Calculated properties

compound & space group & case & theory & ionisation energy [eV] \\
\hline
MgWO4 & P2/c & (22-1) surface, ending in 0.5 O (out of MgWO4) over MgWO3.5 (out of MgWO4) and MgWO4, from the bulk band edges & DFT-HSE06 & 9.20 \\
Cu2Ga2TeS3 & C2 & (11-1) surface, ending in CuGaTeS over Cu, from the bulk band edges & DFT-r2SCAN & 5.01 \\
YbRbO2 & R-3m, rhombohedral & (10-11) surface plane, terminated by a half layer of Rb, with O beneath, from the bulk band edges & DFT-r2SCAN & 1.89 \\
ordered InSb0.5P0.5 & I-42d, tetragonal & (0 0 1) surface plane, terminated by a half layer of In, with SbP beneath, from the bulk band edges & DFT-HSE06 & 4.78 \\
NbLa2O5 & I4/m, tetragonal & (1 0 1) surface plane, O-terminated, with La beneath, from the bulk band edges & DFT-r2SCAN & 5.06 \\
CuBiOSe & P4/nmm, tetragonal & (1 0 2) surface plane, CuO-terminated, with Se beneath, from the bulk band edges & DFT-r2SCAN & 4.49 \\
Sn2CaO5 & P-1, triclinic & (0 0 1) surface plane, terminated by a half layer of Sn, with O beneath, from the bulk band edges & DFT-r2SCAN & 7.26 \\
RuCa4O6 & R-3c, rhombohedral & (10-11) surface plane, O-terminated, with 2 Ca beneath, from the bulk band edges & DFT-HSE06 & 3.35 \\
Ni4BaO8 & R-3m, rhombohedral & (01-15) surface plane, terminated by 2 O, with 2 Ni beneath, from the bulk band edges & DFT-r2SCAN & 5.93 \\
Rb2AgCl3 & Pnma & (101) surface, ending in Ag over 2 Cl, from the bulk band edges & r2SCAN+rVV10 & 6.26 \\
Ga2BaO4 & Cmc21, orthorhombic & (1 1 0) surface plane, GaO2-terminated, with Ba beneath, from the bulk band edges & DFT-HSE06 & 7.95 \\
pekovite (SrSi2B2O8) & - & (0 0 1) surface plane, terminated by 2 O, with SrB2O beneath, from the bulk band edges & DFT-r2SCAN & 7.29 \\
Mo2YCsO8 & P2/c, monoclinic & (1 0 0) surface plane, terminated by a half layer of Cs, with O beneath, from the bulk band edges & DFT-HSE06 & 5.99 \\
orthorhombic SrPbO3 & Pnma & (010) surface, ending in half a plane of O over Pb, from the bulk band edges & DFT-r2SCAN & 5.78 \\
HfSe3 & Cmcm, orthorhombic & (1 3 0) surface plane, Se-terminated, with Se (out of HfSe), Hf (out of HfSe), Se and Se beneath, from the bulk band edges & r2SCAN+rVV10 & 5.24 \\
Pd2MnO6 & P-31m, trigonal & (0001) surface plane, terminated by 3 O, with MnPd2 beneath, from the bulk band edges & DFT-HSE06 & 8.94 \\